{"formula": "MgPb2Zn5Te8", "sg": "P3m1", "xc": "PET-MAD-S 1.6 (machine-learned potential)", "average volume per atom [A^3/atom]": 33.0}